First-principles data

FeRuRhGa (space group F-43m)
functional: r2SCAN
net magnetization: 0.92 T
spin polarisation at the Fermi level: 64 %

SrPdSb3 (space group Pbcm), 121Sb Mössbauer spectrum
functional: r²SCAN+rVV10
average Mössbauer isomer shift (IS) referenced to InSb: -1.12 mm/s

Pd2CuSi4 (space group R-3m)
functional: r2SCAN
small-sphere absorption in water over the 400–700 nm range: 17 μm²/μm³
small-sphere absorption in water over the 700–1350 nm range: 5.0 μm²/μm³

CeHf7O16 (space group P1)
functional: r2SCAN
B/G ratio: 2.02
longitudinal elastic wave velocity (v_l): 5.95 km/s
shear wave velocity: 3.25 km/s
mean sound speed: 3.62 km/s
Debye temperature θ_D: 478 K
minimum lattice thermal conductivity: 1.4 W/m-K